First-principles data

DFT-PBEsol gives K2NaTlI4 in P2/m a lowest zone-center optical phonon frequency (negative if imaginary) of 25.22 1/cm, a direction-averaged optical dielectric constant of 3.688 and a long-wavelength refractive index n_∞ averaged over polarisation directions of 1.921.

DFT-PBEsol predicts that antifluorite Li2Te has a static ε_r of 8.3.

DFT-r2SCAN gives YCN2F in Cmcm a formation energy from the elements of -1.93 eV/atom.

DFT-r2SCAN predicts that IrNiCu in P3m1 (on the lattice of CoNiCu) has an electronic density of states near the Fermi level (within about 0.2 eV) of 0.746 states/eV per atom, a Fermi velocity averaged over the Fermi surface of 4.035 10⁵ m/s, a spin polarization near the Fermi level of -16.59 % and a maximum site-projected spin moment of 0.661 μ_B.

AM05 predicts that LaPd4Zn in Cmmm (-4.5% biaxial strain in the (100) plane) has an electronic density of states near the Fermi level (within about 0.2 eV) of 0.368 states/eV per atom.

LAK predicts that La4Y2SnSiC2 in I4/mmm has a formation energy from the elements of -0.48 eV/atom.

SOGGA gives Hf3NbAl2C2 in P3m1 an electronic density of states near the Fermi level (within about 0.2 eV) of 0.328 states/eV per atom.

Stillinger-Weber (force field) predicts that Cd3HgS2Te2 in P3m1 (+2% uniaxial strain along [0001]) has a lowest zone-center optical phonon frequency (negative if imaginary) of 36.19 1/cm.